Computed values

| formula | system | functional | mean As-Cl bond length [Å] | shortest intermolecular As-Cl contact [Å] | shortest intermolecular Cl-Cl contact [Å] | shortest intermolecular As-As contact [Å] |
|---|---|---|---|---|---|---|
| AsCl3 in solid form | molecular solid, SG P212121, 4 f.u./primitive cell | rev-vdW-DF2 | 2.226 | 3.51 | 3.54 | 4.08 |